DFT results

| Formula | Space group | System | lab value | Theory | Remark | Result |
|---|---|---|---|---|---|---|
| BaPbH6 | R-3m | - | - | WC | doubtful | DOS near E_F (about ±0.2 eV) 0.030 states/eV per atom |
| tetragonal SnLiKN2 | P-4m2 | +0.5% biaxial strain in the (100) plane | - | PBEsol | - | unit cell dimension c 6.249 Å; density 3.738 g/cc; ⟨d_NN⟩ 2.245 Å; minimum first-shell distance around Li 2.103 Å; distance from Li to its farthest first-shell neighbor 2.111 Å; relative change in the (100) interplanar spacing -0.232 % |
| 6H-SiC | P6_3mc | - | band gap 3.05 eV (6H) | PBE | - | calculated bandgap 2.0 eV |
| orthorhombic ordered Ba0.5Sr0.5HfO3 | Cmmm | +0.75% uniaxial strain along [100] | - | MACE-MPA-0 (machine-learned potential) | - | volume per atom 15 Å^3/atom |
| trigonal ordered W0.5Mo0.5Se1.5Te0.5 | P3m1 | - | - | PBE | doubtful: it includes the strain energy of another functional's geometry | formation energy from the elements -0.4 eV/atom |
| orthorhombic Mg2Na2CS | Pmm2 | - | - | PET-OMAD-S (machine-learned potential) | - | lowest Γ-point phonon frequency excluding acoustic modes (imaginary reported as negative) -107.2 cm⁻¹ |
| TiVGe2Si2 | C2 | +3.6% shear strain between [010] and [100] | - | RPBE | - | DOS near E_F (about ±0.2 eV) 0.361 states/eV per atom |
| monoclinic ScLuSi2O7 | C2 | +1.6% biaxial strain in the (010) plane | - | PBEsol | - | lattice parameter a 6.700 Å; cell length b 8.473 Å; unit cell dimension c 4.777 Å; density 4.860 g/cc; ⟨d_NN⟩ 1.732 Å; minimum first-shell distance around Si 1.641 Å |